crystal  case  theory  remark  core-level Ta 4f7/2 binding energy (from the Fermi level, calibrated to one measured line) [eV]  core-level Ta 4f7/2 binding-energy shift (relative to the substrate's own line) [eV]
adsorbate-free Ta(110)  surface Ta atom (bonded to H and 10 Ta, and to C of the adsorbate; level with the adsorbate-free surface's top heavy atom; one of 3 alike) beside the adsorbed product of the step AlMe2* → AlMe* + Me* (earlier: AlMe3 monomer dissociates at its bond to Me), coverage 0.81 per nm²  RPBE ΔSCF on r2SCAN+rVV10 geometries  its lab check passed, but had no case like this; the product may have lower forms  22.00  0.44